{"compound": "Na4O12IBr3", "space_group": "R3", "method": "HSE03", "remark": "doubtful: it includes the strain energy of another functional's geometry", "energy of mixing from NaO3Br and NaO3I in the P213 structure [meV/atom]": 3.407}